Simulation summary

1. hexagonal gallium nitride, substitutional Ge on the N site, charge 0, spin 1/2, about C1 symmetry, nucleus: Ga with 4 N at 1.93 to 1.95 Å, 4.94 Å from the atom with the most spin: PBEsol on HSE06 geometries nuclear quadrupole coupling constant (NQCC) of gallium-69 -3.86 MHz, Voronoi spin population of the atom 0.007 electrons